DFT results

| Formula | Space group | System | Theory | Average volume per atom [Å³ per atom] |
|---|---|---|---|---|
| Pd2Pt | No. 63 | uniaxial strain ε = -4.5% along [001] | DFT-PBEsol | 15 |
| CdPb2SeSTe | No. 8 | - | DFT (r2SCAN) | 28 |
| CuPd2Al4 | Cmmm | - | rev-vdW-DF2 | 15 |
| BiInTe2 | No. 166 | - | DFT-PBEsol | 32 |
| Sn7Ge4Si | P3m1 | +0.8% biaxial strain in the (0001) plane | GFN1-xTB (tight binding) | 29 |
| BaCaPH | P63mc | - | PET-OMat-S+D3(BJ) (machine-learned potential) | 26 |
| ordered Sn0.375Ge0.625 | No. 121 | - | HISS | 22 |
| LiO8 | No. 22 | - | hybrid DFT (HSE06) | 11 |